Simulation summary

We ran HSE06 on the C_Si–B_Si complex in alpha-quartz SiO₂ (space group P3₂21, No. 154) (charge 0, spin 1/2, about C1 symmetry, nucleus: O with 2 Si at 1.60 to 1.62 Å, 2.55 Å from the atom with the most spin) and found that its isotropic part of the ¹⁷O hyperfine tensor is -17.0 MHz, its electron–nuclear dipolar coupling constant T for ¹⁷O (A∥ = A_iso + 2T) is -4.76 MHz, its nuclear quadrupole coupling constant of ¹⁷O is -5.24 MHz, its asymmetry parameter of the electric-field-gradient (EFG) tensor is 0.31, its spin-up minus spin-down electron count in the atom's Voronoi cell is 0.025 electrons and its atomic s spin population ρs (PAW sphere) is 0.002 electrons.
We ran HSE06 on the point defect Moᵢ in monoclinic HfO₂ (space group P2₁/c, No. 14) (charge +2, spin 1, about Ci symmetry, nucleus: O with 1 Mo at 2.05 Å and 3 Hf at 2.16 to 2.20 Å, 2.05 Å from the atom with the most spin, mean of 2 alike) (remark: the ground state is unsure) and found that its isotropic part of the ¹⁷O hyperfine tensor is -1.76 MHz, its electron–nuclear dipolar coupling constant T for ¹⁷O (A∥ = A_iso + 2T) is 3.49 MHz, its nuclear quadrupole coupling constant of ¹⁷O is 2.22 MHz, its asymmetry parameter of the electric-field-gradient (EFG) tensor is 0.52, its spin-up minus spin-down electron count in the atom's Voronoi cell is 0.097 electrons and its atomic s spin population ρs (PAW sphere) is 0.001 electrons.
When the point defect Cu_In in cubic In₂O₃ (charge +1, spin 3/2, on the In site with 6 O at a mean 2.18 Å, about C1 symmetry, nucleus: O with 1 Cu at 2.05 Å and 3 In at 2.17 to 2.22 Å, 2.05 Å from the atom with the most spin) is calculated with HSE06 (remark: the ground state is unsure), the isotropic part of the ¹⁷O hyperfine tensor is -15.8 MHz, the electron–nuclear dipolar coupling constant T for ¹⁷O (A∥ = A_iso + 2T) is -9.53 MHz, the nuclear quadrupole coupling constant of ¹⁷O is -3.36 MHz, the asymmetry parameter of the electric-field-gradient (EFG) tensor is 0.60, the spin-up minus spin-down electron count in the atom's Voronoi cell is 0.166 electrons and the atomic s spin population ρs (PAW sphere) is 0.007 electrons.
We ran DD-PBE0 on HSE06 geometries on the point defect Cu_Ga in β-Ga₂O₃ (space group C2/m, No. 12) (charge -1, spin 1/2, on the Ga site with 6 O at a mean 2.00 Å, about C1 symmetry, nucleus: O with 3 Ga at 1.84 to 2.02 Å and 1 Cu at 2.21 Å, 2.21 Å from the atom with the most spin) and found that its isotropic part of the ¹⁷O hyperfine tensor is -11.1 MHz, its electron–nuclear dipolar coupling constant T for ¹⁷O (A∥ = A_iso + 2T) is -4.08 MHz and its spin-up minus spin-down electron count in the atom's Voronoi cell is 0.018 electrons.
We ran DD-PBE0 on HSE06 geometries on the point defect Au_Zn in ZnO (charge 0, spin 1/2, about Cs symmetry, nucleus: O with 4 Zn at 1.98 to 2.00 Å, 3.02 Å from the atom with the most spin) and found that its isotropic part of the ¹⁷O hyperfine tensor is -20.9 MHz, its electron–nuclear dipolar coupling constant T for ¹⁷O (A∥ = A_iso + 2T) is -5.31 MHz, its nuclear quadrupole coupling constant of ¹⁷O is 0.80 MHz and its spin-up minus spin-down electron count in the atom's Voronoi cell is 0.035 electrons.
When the point defect V_O in monoclinic ZrO₂ (charge +1, spin 1/2, on the O site with 3 Zr at a mean 2.09 Å, about C1 symmetry, nucleus: O with 4 Zr at 2.10 to 2.28 Å, 4.98 Å from the atom with the most spin) is calculated with HSE06, the isotropic part of the ¹⁷O hyperfine tensor is -5.84 MHz, the electron–nuclear dipolar coupling constant T for ¹⁷O (A∥ = A_iso + 2T) is -1.24 MHz, the spin-up minus spin-down electron count in the atom's Voronoi cell is 0.008 electrons, the atomic s spin population ρs (PAW sphere) is 0.001 electrons and the spin-up minus spin-down p occupation in the atom's PAW sphere is 0.005 electrons.
When the point defect Al_Si in HfSiO₄ (space group I4₁/amd, No. 141) (charge +1, spin 1, about C2 symmetry, nucleus: O with 1 Si at 1.63 Å and 2 Hf at 2.13 to 2.27 Å, 2.79 Å from the atom with the most spin, mean of 2 alike) is calculated with r²SCAN on HSE06 geometries (remark: a lower, rearranged state exists; in a test radical the isotropic part was over 25% off the all-electron value), the isotropic part of the ¹⁷O hyperfine tensor is -2.32 MHz and the electron–nuclear dipolar coupling constant T for ¹⁷O (A∥ = A_iso + 2T) is -3.28 MHz.
We ran r²SCAN on HSE06 geometries on Li on Zn's site next to N on O's site in InGaZnO4 (space group P2/m) (Ga and Zn ordered in rows, charge +3, spin 1/2, on the O site with 2 Ga and 2 Zn at a mean 1.99 Å, about C1 symmetry, nucleus: O with 1 N at 1.38 Å and 2 Ga at 2.00 to 2.11 Å, 1.38 Å from the atom with the most spin) (remark: in a test radical the isotropic part was over 25% off the all-electron value) and found that its isotropic part of the ¹⁷O hyperfine tensor is -20.7 MHz and its electron–nuclear dipolar coupling constant T for ¹⁷O (A∥ = A_iso + 2T) is -20.4 MHz.
When C on O's site next to interstitial H in alpha-Al2O3 (space group R-3c) (charge 0, spin 1/2, about C1 symmetry, nucleus: O with 4 Al at 1.87 to 1.99 Å, 2.7 Å from the atom with the most spin) is calculated with r²SCAN on HSE06 geometries (remark: in a test radical the isotropic part was over 25% off the all-electron value), the isotropic part of the ¹⁷O hyperfine tensor is -24.6 MHz and the electron–nuclear dipolar coupling constant T for ¹⁷O (A∥ = A_iso + 2T) is -6.80 MHz.
We ran PBEsol on HSE06 geometries on the point defect Fe_Hf in ordered Hf₀.₅Zr₀.₅O₂ (space group Pc, No. 7) (polar orthorhombic phase, Hf and Zr in alternate (001) planes, charge 0, spin 3, about C1 symmetry, nucleus: O with 2 Zr at 2.02 to 2.15 Å and 1 Fe at 2.03 Å, 2.03 Å from the atom with the most spin) (remark: a lower, rearranged state exists; not a gapped ground state in this method) and found that its isotropic part of the ¹⁷O hyperfine tensor is -9.80 MHz, its electron–nuclear dipolar coupling constant T for ¹⁷O (A∥ = A_iso + 2T) is -2.49 MHz and its spin-up minus spin-down electron count in the atom's Voronoi cell is 0.155 electrons.
We ran DD-PBE0 on HSE06 geometries on the Oᵢ–Ge_Si complex in β-Si₃N₄ (charge -1, spin 1/2, about C1 symmetry, nucleus: O with 1 Si at 1.76 Å, part of the defect and with the most spin) (remark: this charge is never the stable one) and found that its isotropic part of the ¹⁷O hyperfine tensor is -42.2 MHz, its electron–nuclear dipolar coupling constant T for ¹⁷O (A∥ = A_iso + 2T) is -120 MHz, its nuclear quadrupole coupling constant of ¹⁷O is -12.1 MHz and its spin-up minus spin-down electron count in the atom's Voronoi cell is 0.753 electrons.
When the Hᵢ–Al_Si complex in Si₂N₂O (space group Cmc2₁, No. 36) (charge +1, spin 1/2, about C1 symmetry, nucleus: O with 2 Si at 1.61 to 1.65 Å, 2.68 Å from the atom with the most spin) is calculated with HSE06, the isotropic part of the ¹⁷O hyperfine tensor is -0.23 MHz, the electron–nuclear dipolar coupling constant T for ¹⁷O (A∥ = A_iso + 2T) is -4.64 MHz, the nuclear quadrupole coupling constant of ¹⁷O is -5.17 MHz, the asymmetry parameter of the electric-field-gradient (EFG) tensor is 0.05, the spin-up minus spin-down electron count in the atom's Voronoi cell is 0.023 electrons and the spin-up minus spin-down p occupation in the atom's PAW sphere is 0.022 electrons.
We ran DD-PBE0 on HSE06 geometries on N on O's site in ZrSiO4 (space group I41/amd) (charge 0, spin 1/2, about Cs symmetry, nucleus: O with 1 Si at 1.63 Å and 2 Zr at 2.13 to 2.29 Å, 2.86 Å from the atom with the most spin, mean of 2 alike) and found that its isotropic part of the ¹⁷O hyperfine tensor is -2.40 MHz, its electron–nuclear dipolar coupling constant T for ¹⁷O (A∥ = A_iso + 2T) is -1.67 MHz, its nuclear quadrupole coupling constant of ¹⁷O is -2.83 MHz and its spin-up minus spin-down electron count in the atom's Voronoi cell is 0.008 electrons.
When the Hᵢ–Hᵢ complex in rutile (TiO₂) (charge 0, spin 1, about C1 symmetry, nucleus: O with 3 Ti at 1.88 to 2.03 Å, 2.03 Å from the atom with the most spin) is calculated with HSE06, the isotropic part of the ¹⁷O hyperfine tensor is 3.08 MHz, the electron–nuclear dipolar coupling constant T for ¹⁷O (A∥ = A_iso + 2T) is -1.37 MHz, the spin-up minus spin-down electron count in the atom's Voronoi cell is 0.015 electrons, the atomic s spin population ρs (PAW sphere) is -0.001 electrons and the spin-up minus spin-down p occupation in the atom's PAW sphere is -0.008 electrons.